Simulation summary

ZrScY (P3m1); HSE; formation energy from the elements: 0.12 eV/atom
Al2TaC3 (P-3m1), -2% biaxial strain in the (10-10) plane; MACE-MPA-0 (machine-learned potential); softest optical mode frequency at q = 0 (negative if unstable): 83.59 1/cm